Calculated properties

Within r2SCAN, CuAg2Zn5 in I4/mmm is found to have an interband ε2 (0.5 eV) of 41, an interband ε2 (0.75 eV) of 27, an interband ε2 (1 eV) of 8.0, an interband ε2 (1.25 eV) of 13, an interband ε2 (1.5 eV) of 13 and an interband ε2 (2 eV) of 15.
CaMgPtIn in Amm2 was studied in r2SCAN, where its interband ε2 (0.5 eV) equals 110, its interband ε2 (0.75 eV) equals 63, its interband ε2 (1 eV) equals 31, its interband ε2 (1.25 eV) equals 22, its interband ε2 (1.5 eV) equals 15 and its interband ε2 (2 eV) equals 11.
Within r2SCAN, La2Rh2Sn in C2/c is found to have an interband ε2 (0.5 eV) of 53, an interband ε2 (0.75 eV) of 38, an interband ε2 (1 eV) of 32, an interband ε2 (1.25 eV) of 24, an interband ε2 (1.5 eV) of 23 and an interband ε2 (2 eV) of 19.
Within r2SCAN, HfPtZn2 in Cmcm is found to have an interband ε2 (0.5 eV) of 47, an interband ε2 (0.75 eV) of 47, an interband ε2 (1 eV) of 43, an interband ε2 (1.25 eV) of 37, an interband ε2 (1.5 eV) of 29 and an interband ε2 (2 eV) of 20.
Ho2NiAs2 in P63/mmc was studied in r2SCAN, where its interband ε2 (0.5 eV) equals 1.7, its interband ε2 (0.75 eV) equals 7.7, its interband ε2 (1 eV) equals 15, its interband ε2 (1.25 eV) equals 24, its interband ε2 (1.5 eV) equals 17 and its interband ε2 (2 eV) equals 9.2.
Within r2SCAN, Sc8CAs3S3 in R-3m is found to have an interband ε2 (0.5 eV) of 27, an interband ε2 (0.75 eV) of 11, an interband ε2 (1 eV) of 8.7, an interband ε2 (1.25 eV) of 7.0, an interband ε2 (1.5 eV) of 5.9 and an interband ε2 (2 eV) of 5.4.
Within r2SCAN, Ni2AlSi3 in C2221 is found to have an interband ε2 (0.5 eV) of 20, an interband ε2 (0.75 eV) of 27, an interband ε2 (1 eV) of 25, an interband ε2 (1.25 eV) of 17, an interband ε2 (1.5 eV) of 16 and an interband ε2 (2 eV) of 16.
Cu2GeS3 in P31m was studied in r2SCAN, where its interband ε2 (3 eV) equals 7.2 and its interband ε2 (5 eV) equals 7.7.
Co2FeAl in P4/mmm was studied in r2SCAN, where its interband ε2 (0.5 eV) equals 34, its interband ε2 (0.75 eV) equals 28, its interband ε2 (1 eV) equals 22, its interband ε2 (1.25 eV) equals 21, its interband ε2 (1.5 eV) equals 21 and its interband ε2 (2 eV) equals 27.
Within r2SCAN, MnNiRhIn in F-43m is found to have an interband ε2 (0.5 eV) of 31, an interband ε2 (0.75 eV) of 18, an interband ε2 (1 eV) of 14, an interband ε2 (1.25 eV) of 15, an interband ε2 (1.5 eV) of 17 and an interband ε2 (2 eV) of 14.
Within r2SCAN, Ni2Pd in I4/mmm is found to have an interband ε2 (3 eV) of 11 and an interband ε2 (5 eV) of 5.3.
Pd6Ag2P in Fm-3m was studied in r2SCAN, where its interband ε2 (3 eV) equals 11 and its interband ε2 (5 eV) equals 5.1.
Within r2SCAN, Tb4Ni13C4 in Cmmm is found to have an interband ε2 (3 eV) of 12 and an interband ε2 (5 eV) of 7.5.
Ni3AuGe6 in R-3m was studied in r2SCAN, where its interband ε2 (0.5 eV) equals 68, its interband ε2 (0.75 eV) equals 41, its interband ε2 (1 eV) equals 31, its interband ε2 (1.25 eV) equals 31, its interband ε2 (1.5 eV) equals 31 and its interband ε2 (2 eV) equals 26.
HfZrPd2Cu2Al2 in P-4m2 was studied in r2SCAN, where its interband ε2 (3 eV) equals 9.7 and its interband ε2 (5 eV) equals 13.
Within r2SCAN, Mg2Pt9Zn in P4/mmm is found to have an interband ε2 (3 eV) of 12 and an interband ε2 (5 eV) of 4.8.
Within r2SCAN, CrCo2Zn in P4/mmm is found to have an interband ε2 (3 eV) of 19 and an interband ε2 (5 eV) of 7.9.
Within r2SCAN, Nb2Rh5Ga in Pbam is found to have an interband ε2 (3 eV) of 38 and an interband ε2 (5 eV) of 10.
hexagonal BaVSe3 was studied in r2SCAN, where its interband ε2 (3 eV) equals 7.4 and its interband ε2 (5 eV) equals 6.6.
La3PtIn in C2/m was studied in r2SCAN, where its interband ε2 (0.5 eV) equals 64, its interband ε2 (0.75 eV) equals 45, its interband ε2 (1 eV) equals 35, its interband ε2 (1.25 eV) equals 31, its interband ε2 (1.5 eV) equals 26 and its interband ε2 (2 eV) equals 18.
Within r2SCAN, Hf2Ni9As in P4/mmm is found to have an interband ε2 (0.5 eV) of 20, an interband ε2 (0.75 eV) of 41, an interband ε2 (1 eV) of 40, an interband ε2 (1.25 eV) of 43, an interband ε2 (1.5 eV) of 43 and an interband ε2 (2 eV) of 29.
Within r2SCAN, Pd3CuZn4 in P4/mmm is found to have an interband ε2 (3 eV) of 7.7 and an interband ε2 (5 eV) of 8.2.
Within r2SCAN, Sc3Rh5 in Cmmm is found to have an interband ε2 (0.5 eV) of 98, an interband ε2 (0.75 eV) of 53, an interband ε2 (1 eV) of 38, an interband ε2 (1.25 eV) of 30, an interband ε2 (1.5 eV) of 24 and an interband ε2 (2 eV) of 20.
Within r2SCAN, Zr6RuAs2 in P-62m is found to have an interband ε2 (3 eV) of 15 and an interband ε2 (5 eV) of 11.